First-principles data

Task: estimate the r²SCAN result for La3Si4 in Immm (remark: metallic, and in good metals electrons carry most of the heat).
Answer: bulk-to-shear modulus ratio 1.59, P-wave velocity VP 5.23 km/s, shear-wave speed cs 3.06 km/s, mean sound speed 3.39 km/s, Debye temperature 350 K and minimal lattice thermal conductivity (k_min) 0.76 W/(m·K)

Q: What does r²SCAN+U give for PbUCl6 in P-31c?
A: The bulk-to-shear modulus ratio is 2.05, the P-wave velocity VP is 2.46 km/s, the shear-wave speed cs is 1.34 km/s, the mean sound speed is 1.49 km/s, the Debye temperature is 141 K and the minimal lattice thermal conductivity (k_min) is 0.29 W/(m·K).